Q: What does r2SCAN give for Au₂Pd [R-3m]?
A: The permittivity at 633 nm (ε1) is -10 and the permittivity at 633 nm (ε2) is 15.

Q: What does r2SCAN give for Fe₂Ge [P-3m1]?
A: The interband ε2 (3 eV) is 10 and the interband ε2 (5 eV) is 8.4.